## H-terminated Si(001)-(2×1), band of the symmetric B-H stretch of BH2 bonded to two Ge (one mode per cell) at the reacting site after the step BH3(g) + H* → BH2* + H2(g) (at a surface Ge atom next to Ge), 2.4 nm² per periodic cell
r²SCAN+rVV10 results
remark: the product may have lower forms
band position (harmonic approximation): 2500 cm^-1
fundamental frequency in the Morse oscillator model: 2397 cm^-1
ω_harm (D in place of H): 1806 cm^-1

## alpha-quartz SiO2 [P3221], B on Si's site next to interstitial H, charge 0, C1 symmetry, local vibrational mode: the 7th highest of 7, in a phonon gap
DFT (r2SCAN) results
remark: its lab check passed, but had no case like this; may lie within the host's longitudinal optical band
harmonic wavenumber ν̃: 907 cm^-1
harmonic vibrational frequency with the defect's ¹¹B replaced by ¹⁰B: 914 cm^-1